[RPBE on rescaled rev-vdW-DF2 geometries] F absorbed interstitially just under the Al-terminated NiAl(100) surface, least strongly bound atom of the F adlayer (10.6 nm⁻², 7 per cell), lowest-energy site at a depth of 2.15 to 4.3 Å, other adatoms remaining on the surface (remark: the same calculation in rev-vdW-DF2 missed its lab check on pure metals; reference state: metastable, as a structure with a displaced host atom lies lower): relative energy (on-surface fluorine taken as zero) = 4.33 eV
[BEEF-vdW on rescaled rev-vdW-DF2 geometries] sub-surface interstitial fluorine below tetragonal MoSi2(110) with Mo/Si termination, least strongly bound atom of the F adlayer (9.3 nm⁻², 5 per cell), lowest-energy site at a depth of 2.15 to 4.3 Å, other adatoms remaining on the surface (remark: the same calculation in rev-vdW-DF2 missed its lab check on pure metals; metastable, as a structure with a displaced host atom lies lower; reference state: metastable, as a structure with a displaced host atom lies lower): relative energy (on-surface fluorine taken as zero) = 4.78 eV
[r2SCAN+rVV10 on rescaled rev-vdW-DF2 geometries] subsurface interstitial F under the Ni-terminated δ-Ni2Si(100) surface, axes b < a < c, 1.9 F atoms/nm², most stable site up to 2.15 Å deep (remark: the same calculation in rev-vdW-DF2 missed its lab check on pure metals): relative energy (on-surface fluorine taken as zero) = 3.51 eV
[BEEF-vdW on rescaled rev-vdW-DF2 geometries] subsurface interstitial F under the Mo(111) surface, the most weakly bound atom of an adsorbed layer of 9.7 F atoms/nm² (5 per cell), with the others left on the surface, most stable site up to 2.15 Å deep (remark: the same calculation in rev-vdW-DF2 missed its lab check on pure metals; metastable, as a structure with another adatom moved lies lower): relative energy (on-surface fluorine taken as zero) = 4.83 eV
[rev-vdW-DF2] interstitial fluorine just below the copper (110) surface, 1.8 F atoms/nm², lowest-energy site 2.15–4.3 Å below the surface (remark: this method missed its lab check on pure metals; a whole plane shifted sideways, so it may depend on the slab's size; metastable, as a structure with a displaced host atom lies lower; reference state: has an imaginary mode, so a lower structure may lie near): relative energy (on-surface fluorine taken as zero) = 3.19 eV